Computed values

compound	symmetry	system	functional	remark	result
amorphous SiO2 with 4.1 OH per nm²	-	C atom (in C5H5Zr; bonded to H, 2 C and Zr; one of 5 alike) of the adsorbed product of the step O-H* + (O)2Zr(C5H5)(NMe2)* → (O)3Zr(C5H5)* + HNMe2 (earlier: ZrCp(NMe2)3 binds at O-H and loses NMe2 as HNMe2, then the grafted group loses NMe2 as HNMe2 to another O-H), coverage 0.69 per nm²	r²SCAN ΔSCF on r²SCAN+rVV10 geometries	not checked against measurements; one small patch, and a learned potential made the glass; the surface is metastable, as it has a lower form; the product may have lower forms	core-level C 1s binding-energy shift (relative to C bonded to H, 2 C and Zr in gaseous ZrCp(NMe2)3) 0.71 eV; initial-state part of the C 1s shift (relative to C bonded to H, 2 C and Zr in gaseous ZrCp(NMe2)3) 1.08 eV; final-state (screening) part of the C 1s shift (relative to C bonded to H, 2 C and Zr in gaseous ZrCp(NMe2)3) -0.37 eV
GaAs	-	pair made of tellurium at the arsenic position and a gallium monovacancy, ground-state configuration in each charge state	DD-r²SCAN	-	lowest principal value of the elastic dipole (positive if it expands the crystal) (charge -2, Fermi level at the valence band top) -3.2 eV; middle principal value of the elastic dipole (positive if it expands the crystal) (charge -2, Fermi level at the valence band top) -1.4 eV; highest principal value of the elastic dipole (positive if it expands the crystal) (charge -2, Fermi level at the valence band top) -1.4 eV
rhombohedral perovskite LaAlO₃	-	boron at the oxygen position, growth conditions chosen to minimise the dopant's formation energy, chemical potentials of -0.6 eV (B) and -5.63 eV (O) referenced to the elements	r²SCAN with HSE06 band edges	an unsure finite-size correction; not checked against measurements	formation energy with Fermi level at valence band top (charge +5) -11.21 eV; formation energy with Fermi level in mid gap 2.09 eV
hydroxylated β-Ga2O3(010), with 5.8 terminal OH and 5.8 bridging OH per nm²	-	C atom (in C9H21O3Ti; bonded to 3 H and C; one of 6 alike) of the adsorbed product of the step O-H* + Ti(OiPr)4 → O-Ti(OiPr)3* + iPrOH, coverage 0.73 per nm²	PBEsol ΔSCF on r²SCAN+rVV10 geometries	its lab check passed, but had no case like this; the product may have lower forms	core-level C 1s binding energy (from the vacuum level of the adsorbate-free surface, calibrated to one measured line) 289.79 eV
Cl-modified Al(110) (8.9 Cl nm⁻² added to the bare surface)	-	recoil ejection of AlCl2 from the surface, 3.123 eV kick of the AlCl₂ group as a whole away from the surface along its normal, attached through 2 Al-Cl bonds, Al 1.66 Å below the topmost atom, 0.90 nm² cell at 0 K, one trajectory, fragment = kicked atoms with any co-departing ligands, minus dropped ones	r²SCAN molecular dynamics	may be off, as the trajectory didn't conserve energy well	force pulling the departing fragment back (at 22.67 fs) 1.71 eV/Å; force pulling the departing fragment back (at 45.73 fs) 2.27 eV/Å; force pulling the departing fragment back (at 80.79 fs) 1.26 eV/Å; force pulling the departing fragment back (at 131.44 fs) -0.46 eV/Å; force pulling the departing fragment back (at 174.29 fs) -0.57 eV/Å; force pulling the departing fragment back (at 213.25 fs) 0.31 eV/Å
Si(100)-(2×1), with one H on each dimer atom	-	Cu atom (in C5H7CuO2; bonded to 2 O, and to 2 Si of the surface) of the adsorbed product of the step Si-H* + Cu(acac)2 → Si-Cu(acac)* + Hacac, coverage 0.85 per nm²	r²SCAN+rVV10	the product may have lower forms	shortest bond length Cu-O 1.92 Å; longest bond length Cu-O 1.93 Å; shortest bond length Cu-Si (to the surface) 2.20 Å; longest bond length Cu-Si (to the surface) 2.47 Å; height above the adsorbate-free surface's top heavy atom 1.0 Å
hydroxyl-terminated monoclinic HfO₂(1̄11) with 2.3 terminal and 2.3 bridged OH per nm²	-	band of the Hf-F stretch of F bonded to Hf and W (mixed with the symmetric Hf-O stretch of OH bonded to two Hf; the higher in wavenumber of 2 such; 2 modes per cell) at the reacting site after the step O-H* + WF6 → O-WF5* + HF, supercell cross-section 1.3 nm²	rev-vdW-DF2	such values missed their lab check in r2SCAN+rVV10; other bonds also changed, which the equation doesn't show; the product may have lower forms; less sure, as it couples to atoms that were held	harmonic wavenumber (intensity-weighted mean) 475 cm-1
Ge4SeS3	P-1	Br on S's site, an ordered alloy, on the 2i site with 3 Ge neighbours at a mean 2.44 Å	r²SCAN+rVV10	-	Bader charge of the Br atom (defect charge +1) -0.50 e; Bader charge of the Br atom (defect charge -1) -0.54 e